Compound & Space group & System & Functional & Remark & Result \\
\hline
cubic diamond (C) & - & substitutional Be atom next to a substitutional Be atom, charge -2, atom: Be with 3 C at 1.60 Å and 1 Be at 2.00 Å, part of the defect & r2SCAN ΔSCF & such values missed their lab check, which had only other elements; one k-point can split like atoms by about 0.3 eV & core-level Be 1s binding-energy shift (relative to Be on C's site at charge -2) 2.14 eV \\
wurtzite GaN & P6$_{3}$mc, no. 186 & Be substitutional on Ga next to a vacancy on the N sublattice, charge +2, atom: Be with 3 N at 1.69 to 1.70 Å, part of the defect & HSE06 ΔSCF on r2SCAN geometries & such values missed their lab check, which had only other elements & core-level Be 1s binding-energy shift (relative to Be on Ga's site at charge -1) 1.33 eV \\
zinc-blende InP & - & Be substitutional on In next to a vacancy on the P sublattice, charge +2, atom: Be with 3 P at 2.14 Å, part of the defect & HSE06 ΔSCF on r2SCAN geometries & such values missed their lab check, which had only other elements; one k-point can split like atoms by about 0.3 eV & core-level Be 1s binding-energy shift (relative to Be on In's site at charge -1) 1.05 eV \\
wurtzite AlN & - & Be substitutional on Al next to an O substitutional on N, charge 0, atom: Be with 3 N at 1.72 Å, part of the defect & PBEsol ΔSCF on r2SCAN geometries & such values missed their lab check, which had only other elements & core-level Be 1s binding-energy shift (relative to Be on Al's site at charge -1) 0.87 eV \\